First-principles data

At the r2SCAN level, Rb2Ba(CO3)2 [R-3m] shows a dE_g/dT near 300 K (fixed lattice, r2SCAN phonons) of -1.195 meV/K.